Ca2YNbO6 (space group P21/c)
functional: DFT (r2SCAN)
formation energy from the elements: -3.39 eV/atom

ordered Mg0.5Hg0.5Se0.5S0.5 (space group P3m1)
functional: DFT (r2SCAN)
formation energy from the elements: -0.89 eV/atom

Cu2S3Si (space group P21/c)
functional: DFT (r2SCAN)
formation energy from the elements: -0.51 eV/atom

Mo3Si2V3 (space group R32)
functional: DFT (r2SCAN)
formation energy from the elements: -0.52 eV/atom